Computed values

When Sc2CN (110) in P4/mmm, no. 123 (4.6 Å film) is calculated with r²SCAN, the E_vac − EF is 4.18 eV.
We ran PBE+D4 on the (110) surface of CsCl-type LaZn in Pm-3m (10.6 Å film) and found that its E_vac − EF is 2.87 eV.
We ran r²SCAN on the (010) surface of NiGe in Pmmn (8.4 Å film) and found that its E_vac − EF is 4.76 eV.
We ran DFT-LDA on AgAl (11-20) in R-3m, no. 166 (13.3 Å film) and found that its E_vac − EF is 4.60 eV.